DFT results

Calculations on Ca1 Cu2 Mg1 [Pnma] with r2SCAN yield an ε″ (interband, 0.5 eV) of 122, an ε″ (interband, 0.75 eV) of 74, an ε″ (interband, 1 eV) of 54, an ε″ (interband, 1.25 eV) of 30, an ε″ (interband, 1.5 eV) of 18 and an ε″ (interband, 2 eV) of 8.2.
Calculations on Ga4 Pd1 Ru1 Sc2 [Amm2] with r2SCAN yield an ε″ (interband, 3 eV) of 13 and an ε″ (interband, 5 eV) of 9.3.
With r2SCAN, we obtain for Ag4 Ca3 Si2 [C2/m] an ε″ (interband, 3 eV) of 5.6 and an ε″ (interband, 5 eV) of 5.2.
With r2SCAN+U, we obtain for Bi1 Cr2 Ge1 O8 [Cmmm] an ε″ (interband, 0.5 eV) of 6.3, an ε″ (interband, 0.75 eV) of 3.0, an ε″ (interband, 1 eV) of 1.9, an ε″ (interband, 1.25 eV) of 1.4, an ε″ (interband, 1.5 eV) of 0.68 and an ε″ (interband, 2 eV) of 1.5.
With r2SCAN+rVV10, we obtain for Ba1 Sb2 [P21/m] an ε″ (interband, 0.5 eV) of 7.3, an ε″ (interband, 0.75 eV) of 6.4, an ε″ (interband, 1 eV) of 6.6, an ε″ (interband, 1.25 eV) of 14, an ε″ (interband, 1.5 eV) of 14 and an ε″ (interband, 2 eV) of 13.
With r2SCAN, we obtain for Au5 Sr1 [P6/mmm] an ε″ (interband, 0.5 eV) of 38, an ε″ (interband, 0.75 eV) of 15, an ε″ (interband, 1 eV) of 10, an ε″ (interband, 1.25 eV) of 8.9, an ε″ (interband, 1.5 eV) of 7.9 and an ε″ (interband, 2 eV) of 12.
With r2SCAN, we obtain for Hf3 Mg2 N6 Sc1 [C2/m] an ε″ (interband, 3 eV) of 0.90 and an ε″ (interband, 5 eV) of 4.2.
Calculations on C4 Hf5 Ta1 [C2/m] with r2SCAN yield an ε″ (interband, 3 eV) of 9.8 and an ε″ (interband, 5 eV) of 8.1.
Calculations on Al1 C2 S1 Zr4 [P-6m2] with r2SCAN yield an ε″ (interband, 0.5 eV) of 43, an ε″ (interband, 0.75 eV) of 35, an ε″ (interband, 1 eV) of 28, an ε″ (interband, 1.25 eV) of 24, an ε″ (interband, 1.5 eV) of 22 and an ε″ (interband, 2 eV) of 14.
With r2SCAN, we obtain for TiAs2-type hafnium diantimonide an ε″ (interband, 0.5 eV) of 38, an ε″ (interband, 0.75 eV) of 41, an ε″ (interband, 1 eV) of 38, an ε″ (interband, 1.25 eV) of 34, an ε″ (interband, 1.5 eV) of 28 and an ε″ (interband, 2 eV) of 24.
Calculations on Ag1 In3 Ir1 Pd1 Y3 [P-6] with r2SCAN yield an ε″ (interband, 3 eV) of 14 and an ε″ (interband, 5 eV) of 6.2.
Calculations on P2 Pd5 Y1 [Immm] with r2SCAN yield an ε″ (interband, 3 eV) of 9.6 and an ε″ (interband, 5 eV) of 6.3.
With r2SCAN, we obtain for In4 Mg4 Sr1 [P42/nmc] an ε″ (interband, 0.5 eV) of 80, an ε″ (interband, 0.75 eV) of 62, an ε″ (interband, 1 eV) of 50, an ε″ (interband, 1.25 eV) of 49, an ε″ (interband, 1.5 eV) of 42 and an ε″ (interband, 2 eV) of 26.
With r2SCAN, we obtain for La3Zn8Ga3 [C2/m] an ε″ (interband, 0.5 eV) of 67, an ε″ (interband, 0.75 eV) of 53, an ε″ (interband, 1 eV) of 48, an ε″ (interband, 1.25 eV) of 41, an ε″ (interband, 1.5 eV) of 38 and an ε″ (interband, 2 eV) of 26.
With r2SCAN, we obtain for Mn1 Ni1 Zr1 [Imma] an ε″ (interband, 0.5 eV) of 55, an ε″ (interband, 0.75 eV) of 44, an ε″ (interband, 1 eV) of 41, an ε″ (interband, 1.25 eV) of 37, an ε″ (interband, 1.5 eV) of 36 and an ε″ (interband, 2 eV) of 23.
Calculations on Sc3TiIn4 [P4/mmm] with r2SCAN yield an ε″ (interband, 0.5 eV) of 41, an ε″ (interband, 0.75 eV) of 31, an ε″ (interband, 1 eV) of 23, an ε″ (interband, 1.25 eV) of 17, an ε″ (interband, 1.5 eV) of 16 and an ε″ (interband, 2 eV) of 16.
Calculations on Sr2Rh2Zn [Immm] with r2SCAN yield an ε″ (interband, 3 eV) of 9.8 and an ε″ (interband, 5 eV) of 3.6.
With r2SCAN, we obtain for Cu1 Hf1 Ni4 [F-43m] an ε″ (interband, 3 eV) of 13 and an ε″ (interband, 5 eV) of 10.
With r2SCAN, we obtain for B2 In1 Ru5 Y2 [P4/mbm] an ε″ (interband, 0.5 eV) of 59, an ε″ (interband, 0.75 eV) of 47, an ε″ (interband, 1 eV) of 45, an ε″ (interband, 1.25 eV) of 26, an ε″ (interband, 1.5 eV) of 22 and an ε″ (interband, 2 eV) of 12.
Calculations on Pd6PtZn [P4/mmm] with r2SCAN yield an ε″ (interband, 0.5 eV) of 111, an ε″ (interband, 0.75 eV) of 68, an ε″ (interband, 1 eV) of 50, an ε″ (interband, 1.25 eV) of 37, an ε″ (interband, 1.5 eV) of 30 and an ε″ (interband, 2 eV) of 18.
With r2SCAN, we obtain for As1 Sb5 Sc6 [C2/m] an ε″ (interband, 3 eV) of 14 and an ε″ (interband, 5 eV) of 7.3.
With r2SCAN, we obtain for Ca3 Ga11 [Immm] an ε″ (interband, 0.5 eV) of 95, an ε″ (interband, 0.75 eV) of 57, an ε″ (interband, 1 eV) of 39, an ε″ (interband, 1.25 eV) of 30, an ε″ (interband, 1.5 eV) of 27 and an ε″ (interband, 2 eV) of 28.
With r2SCAN, we obtain for Rh1 Sn4 Y2 [Amm2] an ε″ (interband, 0.5 eV) of 39, an ε″ (interband, 0.75 eV) of 39, an ε″ (interband, 1 eV) of 32, an ε″ (interband, 1.25 eV) of 20, an ε″ (interband, 1.5 eV) of 16 and an ε″ (interband, 2 eV) of 21.
Calculations on Sb1 Te5 Y6 [C2/m] with r2SCAN+rVV10 yield an ε″ (interband, 3 eV) of 4.5 and an ε″ (interband, 5 eV) of 9.3.